Ba2P [I41/amd]; GAM; bulk modulus B0: 17 GPa
Ag2TeI6 [R-3]; LDA; bulk modulus B0: 23 GPa
SnHfSi2O8 [Cmm2]; GGA-PBEsol; bulk modulus B0: 236 GPa
Rb2NaInI4 [P2/m]; GGA-PBEsol; bulk modulus B0: 14 GPa